C2S7Cl6 (space group P-1); r²SCAN; ε_∞ (r2SCAN) 3.36